DFT results

VTiTaGe$_{3}$ (Imm2, no. 44) by r²SCAN => lattice parameter along the a axis 3.640 Å, cell parameter along the b axis 5.149 Å, unit-cell edge length c 10.85 Å, D$_{calc}$ 8.129 g/cm³, average nearest-neighbor distance ⟨d$_{NN}$⟩ 2.539 Å, shortest center-to-vertex distance in the Ge coordination polyhedron 2.490 Å
Zr$_{2}$CoAs$_{2}$ (P6$_{3}$/mmc, no. 194) by r²SCAN => D$_{calc}$ 7.454 g/cm³, average nearest-neighbor distance ⟨d$_{NN}$⟩ 2.562 Å, lattice parameter along the a axis 3.996 Å, unit-cell edge length c 12.61 Å, ⟨d$_{NN}$⟩ (Co site, 3-fold coordination) 2.307 Å
Mg$_{3}$ZnO$_{4}$ (Cmmm, no. 65), using the Mg$_{3}$MnO$_{4}$ cell parameters by r²SCAN+rVV10 => electron effective mass 0.32 m_e
Mg$_{3}$HgS$_{4}$ (P-43m, no. 215) by LC-ωPBE => atomic volume 22.8 Å3/atom